Calculated properties

[PBE0] monoclinic zirconium oxide (P21/c), fluorine–silicon defect pair (F_i–Si_Zr) (remark: some electrons of Si_Zr–F_i(-3) may be the host's own; Si_Zr–F_i can rearrange into a lower defect; some electrons of Si_Zr(-2) may be the host's own; F_i can rearrange into a lower defect): binding energy (positive if they attract) (Si_Zr(-2) + F_i(-1) → Si_Zr–F_i(-3)) = 0.10 eV
[HSE06] hafnium zirconate (Pc), hydrogen–silicon defect pair (H_i–Si_Hf), alloy with ordered site occupancy: binding energy (positive if they attract) (Si_Hf(0) + H_i(+1) → Si_Hf–H_i(+1)) = 0.75 eV, binding energy (positive if they attract) (Si_Hf(0) + H_i(-1) → Si_Hf–H_i(-1)) = 1.54 eV
[PBE0] monoclinic HfO2 (P21/c), In on Hf's site next to Sc on Hf's site: binding energy (positive if they attract) (In_Hf(0) + Sc_Hf(0) → In_Hf–Sc_Hf(0)) = 0.21 eV, binding energy (positive if they attract) (In_Hf(0) + Sc_Hf(-1) → In_Hf–Sc_Hf(-1)) = 0.18 eV, binding energy (positive if they attract) (In_Hf(-1) + Sc_Hf(-1) → In_Hf–Sc_Hf(-2)) = -0.17 eV
[PBE0] wurtzite aluminium nitride, vacancy–lithium defect pair (V_N–Li_Al): binding energy (positive if they attract) (Li_Al(0) + v_N(+2) → Li_Al–v_N(+2)) = 2.74 eV, binding energy (positive if they attract) (Li_Al(0) + v_N(+1) → Li_Al–v_N(+1)) = 3.35 eV, binding energy (positive if they attract) (Li_Al(-1) + v_N(+1) → Li_Al–v_N(0)) = 2.51 eV, binding energy (positive if they attract) (Li_Al(-2) + v_N(+1) → Li_Al–v_N(-1)) = 2.25 eV, binding energy (positive if they attract) (Li_Al(-2) + v_N(0) → Li_Al–v_N(-2)) = 1.02 eV
[PBE0] α-aluminium oxide, calcium–carbon defect pair (Ca_Al–C_Al) (remark: the host may rearrange around C_Al–Ca_Al(+2)): binding energy (positive if they attract) (C_Al(+1) + Ca_Al(+1) → C_Al–Ca_Al(+2)) = 1.19 eV
[PBE0] α-quartz silicon(IV) oxide (P3221), fluorine–carbon defect pair (F_i–C_Si) (remark: some electrons of C_Si–F_i(-3) may be the host's own; C_Si–F_i(-3) may not be converged; C_Si–F_i can rearrange into a lower defect; some electrons of C_Si(-2) may be the host's own; the host may rearrange around C_Si(-2); F_i can rearrange into a lower defect): binding energy (positive if they attract) (C_Si(-2) + F_i(-1) → C_Si–F_i(-3)) = -0.70 eV
[r²SCAN] 4H-carborundum (P63mc), carbon–sulfur defect pair (C_i–S_C) (remark: S_C–C_i(+3) is lower with its parts further apart; the host may rearrange around S_C–C_i(+3)): binding energy (positive if they attract) (S_C(+2) + C_i(+1) → S_C–C_i(+3)) = -1.79 eV
[r²SCAN] zinc blende indium monophosphide, zinc–zinc defect pair (Zn_In–Zn_In): binding energy (positive if they attract) (Zn_In(-1) + Zn_In(-1) → Zn_In–Zn_In(-2)) = -0.30 eV
[PBE0] bixbyite indium sesquioxide, molybdenum–gallium defect pair (Mo_In–Ga_In): binding energy (positive if they attract) (Ga_In(0) + Mo_In(+3) → Ga_In–Mo_In(+3)) = 0.21 eV, binding energy (positive if they attract) (Ga_In(0) + Mo_In(+2) → Ga_In–Mo_In(+2)) = 0.16 eV, binding energy (positive if they attract) (Ga_In(0) + Mo_In(+1) → Ga_In–Mo_In(+1)) = 0.01 eV
[HSE06] diamond cubic Si (Fd-3m), Ge on Si's site next to Zn on Si's site: binding energy (positive if they attract) (Ge_Si(0) + Zn_Si(+1) → Ge_Si–Zn_Si(+1)) = 0.11 eV, binding energy (positive if they attract) (Ge_Si(0) + Zn_Si(0) → Ge_Si–Zn_Si(0)) = 0.10 eV, binding energy (positive if they attract) (Ge_Si(0) + Zn_Si(-1) → Ge_Si–Zn_Si(-1)) = 0.10 eV, binding energy (positive if they attract) (Ge_Si(0) + Zn_Si(-2) → Ge_Si–Zn_Si(-2)) = 0.06 eV